Computed values

Calculations on InPbTe in R-3m, rhombohedral with rVV10 yield a heat of formation of 0.0 eV per atom.
Calculations on 3R-YCuO2 with GGA-PBEsol yield an atomic volume of 15 Å3/atom.
With HSE, we obtain for Cs4Na2Li2TeSe3 in Fmm2 (at 4.5 GPa) (remark: without LO-TO splitting) a top zone-centre optical mode of 334 1/cm.
Calculations on ZrPd5As in P4/mmm, tetragonal with PET-OMat-S (machine-learned potential) yield an atomic volume of 17 Å3/atom.
With HISS, we obtain for Zr3RuAl3Sn2 in P-62m, hexagonal an average DOS within approximately ±0.2 eV of the Fermi level of 0.386 states/eV per atom.
With r²SCAN, we obtain for Mg3SSe2 in Immm, orthorhombic (ε_biax = +2% in the (001) plane, all other strains zero) a calculated band-gap energy of 2.6 eV.
Calculations on Ba3TiZr2O9 in P-3m1, trigonal with HSE yield a volumetric mass density of 6.236 g/cm³, an average nearest-neighbor distance ⟨dNN⟩ of 2.200 Å, a lattice parameter a of 5.821 Å, a c of 7.136 Å and a ⟨d⟩ from the Ti site to its 6 NNs of 1.984 Å.
With r²SCAN, we obtain for TeO2 in C2 (+3% biaxial strain in the (100) plane) a ΔE vs. the undeformed cell of 5.044 meV per atom and a half-trace of the in-plane stress tensor (compression negative) of 1.667 GPa.
In the lab, YN (cubic, Fm-3m) shows a density of 5.87 g/cm³. With r²SCAN, we obtain for YN in P63/mmc, hexagonal a lattice parameter a of 4.019 Å, a c of 4.904 Å, a volumetric mass density of 4.982 g/cm³, an average nearest-neighbor distance ⟨dNN⟩ of 2.320 Å, a minimum distance from N to its nearest neighbors of 2.320 Å and a longest N–X distance (X = first-shell neighbor) of 2.452 Å.
With GGA-PBEsol, we obtain for TaIrCo in P63/mmc, hexagonal a C33 of 569.2 GPa, a C44 of 109.3 GPa, a Poisson's ratio (Hill) of 0.307, a longitudinal wave speed cL in a polycrystal of 5.242 km/s, a polycrystalline transverse sound velocity of 2.764 km/s and a θD from elastic constants of 385.1 K.
With LDA, we obtain for HfZrO4 in Cmmm, orthorhombic a calculated band-gap energy of 3.7 eV.
Calculations on CaLa2InN in P4/mmm, tetragonal with HSE yield an atomic volume of 26 Å3/atom.